DFT results

We ran PET-OMat-S (machine-learned potential) on trigonal SrCdAlSi2 (P3m1) and found that its min. optical phonon freq. at Γ (imag. as negative) is 63.04 cm-1.

When trigonal Y3Si2I (P-3m1) is calculated with PBEsol, the min. optical phonon freq. at Γ (imag. as negative) is 69.78 cm-1.

We ran PET-OMat-S (machine-learned potential) on trigonal GaVGe2 (P3m1) and found that its min. optical phonon freq. at Γ (imag. as negative) is 24.73 cm-1.

When tetragonal Co2Cu2Al (I4/mmm) is calculated with PET-OMat-S (machine-learned potential), the min. optical phonon freq. at Γ (imag. as negative) is 163.2 cm-1.

We ran PBE on tetragonal PtPdSi (I-4m2) and found that its min. optical phonon freq. at Γ (imag. as negative) is 165.1 cm-1.

We ran PBEsol on tetragonal NbCo2Al (P4/mmm) and found that its min. optical phonon freq. at Γ (imag. as negative) is 168.5 cm-1.

We ran MACE-MPA-0 (machine-learned potential) on rhombohedral ErTlSeTe (R3m) and found that its min. optical phonon freq. at Γ (imag. as negative) is 37.34 cm-1.

We ran PET-OMat-S (machine-learned potential) on monoclinic CoCu (C2/m) and found that its min. optical phonon freq. at Γ (imag. as negative) is 92.48 cm-1.

We ran PBE on monoclinic ScGaO3 (C2/m) and found that its min. optical phonon freq. at Γ (imag. as negative) is 91.70 cm-1.

We ran PET-OMat-S (machine-learned potential) on trigonal CaV2As2 (P-3m1) and found that its min. optical phonon freq. at Γ (imag. as negative) is 97.84 cm-1.

We ran SevenNet-0+D3(BJ) (machine-learned potential) on Mo2S2SeTe (Pm) and found that its min. optical phonon freq. at Γ (imag. as negative) is 13.18 cm-1.

When FeCoNi (P3m1) is calculated with EAM (force field), the min. optical phonon freq. at Γ (imag. as negative) is 101.2 cm-1.

When tetragonal Fe2CoNi (P4/mmm) is calculated with PBEsol, the min. optical phonon freq. at Γ (imag. as negative) is 185.7 cm-1.

When monoclinic magnesium metasilicate (C2/m) is calculated with rigid-ion Morse (force field), the min. optical phonon freq. at Γ (imag. as negative) is -166.4 cm-1.

When hexagonal TaNbC2 (P-6m2) is calculated with MACE-MPA-0 (machine-learned potential), the min. optical phonon freq. at Γ (imag. as negative) is 150.9 cm-1.

We ran PET-OMat-S (machine-learned potential) on rhombohedral MgGePAs (R3m) and found that its min. optical phonon freq. at Γ (imag. as negative) is 59.35 cm-1.

When AgAl6 (C2/m) is calculated with MACE-MPA-0 (machine-learned potential), the min. optical phonon freq. at Γ (imag. as negative) is 85.51 cm-1.

When monoclinic NiCu4 (C2/m) is calculated with PET-OMat-S (machine-learned potential), the min. optical phonon freq. at Γ (imag. as negative) is 139.8 cm-1.

When orthorhombic MgCdHgTe3 (Imm2) is calculated with PET-OMAD-S (machine-learned potential), the min. optical phonon freq. at Γ (imag. as negative) is 19.27 cm-1.

We ran EAM (force field) on orthorhombic Fe3Co (Pmma) and found that its min. optical phonon freq. at Γ (imag. as negative) is 72.89 cm-1.

We ran MACE-MPA-0 (machine-learned potential) on orthorhombic Ti3MoN2 (Imm2) and found that its min. optical phonon freq. at Γ (imag. as negative) is 141.7 cm-1.

We ran PET-MAD-S 1.6 (machine-learned potential) on orthorhombic Mo2GeSi3 (Amm2) and found that its min. optical phonon freq. at Γ (imag. as negative) is 184.7 cm-1.

When monoclinic BiSb3Te6 (Pm) is calculated with PET-OMat-S+D3(BJ) (machine-learned potential), the min. optical phonon freq. at Γ (imag. as negative) is 36.57 cm-1.

When Sb4Se3Te3 (C2/m) is calculated with SevenNet-l3i5+D3(BJ) (machine-learned potential), the min. optical phonon freq. at Γ (imag. as negative) is 42.19 cm-1.